{"compound": "AgSiF5", "space_group": "I-4", "system": "gap: HSE06, wavelength: 589, thickness: 500", "method": "an independent-particle absorption spectrum (r2SCAN, shifted to HSE06's gap)", "Abbe number": 85.1}
{"compound": "LiAlF4", "space_group": "Cccm", "system": "gap: HSE06, wavelength: 589, thickness: 500", "method": "an independent-particle absorption spectrum (r2SCAN, shifted to HSE06's gap)", "Abbe number": 140.3}
{"compound": "K2Sb2B2O7", "space_group": "P-3m1", "system": "gap: HSE06, wavelength: 589, thickness: 500", "method": "an independent-particle absorption spectrum (r2SCAN+rVV10, shifted to HSE06's gap)", "Abbe number": 20.1}
{"compound": "KNbO2F2", "space_group": "P21/m", "system": "gap: HSE06, wavelength: 589, thickness: 500", "method": "an independent-particle absorption spectrum (r2SCAN+rVV10, shifted to HSE06's gap)", "Abbe number": 38.4}